formula  case  method  remark  initial-state Bader charge of O (no core hole) [e]  final-state Bader charge of O, including the core-hole charge [e]
amorphous HfO2 bearing 6.7 OH groups per square nanometer  surface O atom (bonded to H, and to C of the adsorbate; donating an H bond to O; 0.5 Å above the adsorbate-free surface's top heavy atom) beside reacted CO2 (turned into CHO3 (with OH from the slab, on Hf)), coverage = 0.84/nm2  r2SCAN on r2SCAN+rVV10 geometries  one small patch, and a learned potential made the glass; other products may be lower  -1.26  -0.74
dried a-SiO2 slab with a free OH coverage of 1.4 nm⁻² and strained Si exposed at the surface  surface O atom (bonded to Si, and to C of the adsorbate; 1.2 Å below the adsorbate-free surface's top heavy atom) beside reacted benzaldehyde (inserted into a surface Si-O bond), coverage = 0.69/nm2  r2SCAN on r2SCAN+rVV10 geometries  one small patch, and a learned potential made the glass; the surface is metastable, as it has a lower form; other products may be lower  -1.39  -0.80
amorphous Al2O3 bearing 7.2 OH groups per square nanometer  surface O atom (bonded to H and Al, and to Mo of the adsorbate; 0.5 Å below the adsorbate-free surface's top heavy atom) beside reacted Mo(NMe2)4 (turned into C8H25MoN4 (with H from the slab, on O)), coverage = 0.90/nm2  r2SCAN on r2SCAN+rVV10 geometries  one small patch, and a learned potential made the glass; the surface is metastable, as it has a lower form; other products may be lower  -1.36  -1.05